DFT results

| Crystal | Symmetry | Theory | Cell volume per atom [Å^3/atom] |
|---|---|---|---|
| Mn3PdTi4 | P4/mmm | DFT (PBEsol) | 13.3 |